Simulation summary

| crystal | system | method | remark | Hf-177 isotropic HFCC [MHz] | ¹⁷⁷Hf dipolar HFC A_dip (A∥ = A_iso + 2A_dip) [MHz] |
|---|---|---|---|---|---|
| monoclinic hafnium dioxide | La_{Hf}–S_{O} pair, charge 0, spin 1/2, on the O site with 3 Hf at a mean 2.08 Å, about C1 symmetry, nucleus: Hf with 6 O at 2.04 to 2.24 Å and 1 S at 2.45 Å, 2.45 Å from the atom with the most spin | PBEsol on HSE06 geometries | this charge is never the stable one; the isotropic part lacks core polarization | 7.19 | 2.80 |